* kesterite copper zinc tin sulphide, Sc substituting for Zn, 1 in 4: TPSS (remark: doubtful: it includes the strain energy of another functional's geometry) substitutional energy -1.74 eV
* tetragonal Zn4Ni2Y in P4_2/mnm, (001) facet, 10.1 Å film: PBEsol workfunction 4.32 eV
* tetragonal Al3Ni2 in I4/mmm: HSE06 atomic volume 12.5 Å³/atom
* tetragonal AgRuY2C in P4/mmm, S substituting for C, 1 in 6: SOGGA11 N(E) within ~0.4 eV of EF 0.432 states/eV per atom
* α-Ta2C in P-3m1: r2SCAN N(E) within ~0.4 eV of EF 0.250 states/eV per atom, Hill shear modulus 148.3 GPa, E_Hill 376.7 GPa, elastic stiffness coefficient c11 492.8 GPa, elastic stiffness coefficient c12 172.8 GPa, elastic stiffness coefficient c13 147.4 GPa
* orthorhombic AlInS2 in Pnma, Pb substituting for In, 25% Pb: LAK computed largest Eg near the Fermi energy 0.590 eV, computed energy separation between the highest filled and lowest empty states 0.000 eV
* cubic InPd in Pm-3m, Mo substituting for Pd, 1 in 16: r2SCAN substitutional energy 2.07 eV
* orthorhombic InLa2 in Pnma, (001) facet, 19.5 Å film: PBEsol (remark: doubtful: the cells may differ in a second way, such as a distortion that only some of them made, so their differences needn't come from the stated change) specific surface energy 0.98 J/m2
* tetragonal Cu4Ni2Sc in I4/mmm, Ta substituting for Sc, 1 in 4: r²SCAN+SOC substitutional energy 1.85 eV
* LaPdGaAl in R3m, (11-20) surface, 4.2 Å film: LDA workfunction 3.98 eV
* orthorhombic Co4Ir2MoTa in Amm2, neutral Ir antisite on the Mo site, 32-atom cell, from the pure elements: r²SCAN+rVV10 (remark: doubtful: it includes the strain energy of another functional's geometry) energy of formation 0.65 eV
* monoclinic GaAgRbF6 in C2, (100) facet, 5.7 Å film: PBEsol N(E) within ~0.2 eV of EF 0.618 states/eV per atom
* tetragonal Al7AuLa2 in P4mm, neutral Au monovacancy, 40-atom cell: PBEsol N(E) within ~0.4 eV of EF 0.387 states/eV per atom
* monoclinic Mo8W2Nb in C2/m, neutral Nb antisite on the W site, 33-atom cell: r2SCAN N(E) within ~0.4 eV of EF 0.504 states/eV per atom
* rhombohedral Pt3RhBa8 in R-3m, neutral Ba interstitial, 24-atom cell, from the pure elements: HSE06 (remark: doubtful: it includes the strain energy of another functional's geometry) energy of formation 1.93 eV
* tetragonal Ni2PdCo2 in I4/mmm, (001) facet, 8.8 Å film: EAM (force field) specific surface energy 1.86 J/m2
* orthorhombic Al2Ni2Ru3Ti3 in Amm2, (010) facet, 8.3 Å film: HSEsol workfunction 4.66 eV
* trigonal RhCsSe2 in P-3m1, (11-20) facet, 9.7 Å film: PBEsol specific surface energy 0.52 J/m2
* monoclinic Nb3Hf2C2N3 in C2/m, (100) facet, 18.4 Å film: MVS workfunction 4.67 eV
* Mo2WTa, slab cut parallel to the (010) plane, about 9 Å thick (on the ordered crystal's own axes), with Ti for the outermost Mo: LDA N(E) within ~0.2 eV of EF 1.104 states/eV per atom
* FeRh5Pt4 in P4/mmm, Ni substituting for Pt (site 2 of 2), 25% Ni: PBEsol+DMFT (remark: not the ground state) largest long-lived d-shell local moment in the paramagnetic state 2.139 Bohr magnetons, largest instantaneous d-shell magnetic moment 2.599 Bohr magnetons
* monoclinic Y5Ge2O12 in C2/m, Ti substituting for Y (site 2 of 3), 1 in 10: r2SCAN unit cell dimension a 12.15 angstrom, lattice parameter b 5.687 angstrom, unit cell dimension c 7.100 angstrom, average nearest-neighbor distance at the 7-coordinate dopant site 2.103 angstrom, relative variation of the volume per atom -2.829 %
* tetragonal Ti4LaBa3O12 in P4/mmm: r2SCAN unit cell dimension a 5.634 angstrom, unit cell dimension c 7.935 angstrom
* tetragonal Co4Fe3Si in I4/mmm, neutral Fe monovacancy (8-fold site), 32-atom cell: r2SCAN N(E) within ~0.4 eV of EF 0.302 states/eV per atom, spin polarization near the Fermi level 9.72 %, net spin magnetisation per cell 56.05 Bohr magnetons, maximum local spin moment 3.090 Bohr magnetons
* rhombohedral BiCd2SbO6 in R3: LDA atomic volume 13.5 Å³/atom
* tetragonal In4CuPd in P4/mmm: LDA atomic volume 20.3 Å³/atom
* SrAlSi2 in P-3m1, neutral Al vacancy, 32-atom cell, from the pure elements: r2SCAN energy of formation 2.58 eV
* monoclinic TiZrTe4 in C2/m, nanosheet, 1 layer: r²SCAN+D3(BJ) average nearest-neighbor distance 2.814 angstrom, thickness excluding van der Waals radii 3.620 angstrom, unit cell dimension a 3.892 angstrom, lattice parameter b 13.43 angstrom
* orthorhombic Bi2SeO6 in Ccce, (110) facet, 5.3 Å film: r²SCAN+D3(BJ)-ATM specific surface energy 0.36 J/m2
* tetragonal Nb3B2 in P4/mbm, (101) facet, 7.2 Å film: r²SCAN+SOC N(E) within ~0.2 eV of EF 0.510 states/eV per atom
* orthorhombic PdK2Se2 in Cmc2_1: MACE-MPA-0 (machine-learned potential) Hill shear modulus 9.36 GPa, E_Hill 24.96 GPa, Voigt-Reuss-Hill Poisson ratio ν_VRH 0.334, isotropic aggregate VP 3.090 km/s, vt (polycrystal) 1.543 km/s, ΘD (elastic) 167.9 K
* tetragonal TiW3Ta2C6 in P4mm, Ge substituting for C (next to 4 Ta and 2 W), 1 in 24: PET-MAD-S 1.6 (machine-learned potential) substitutional energy 4.46 eV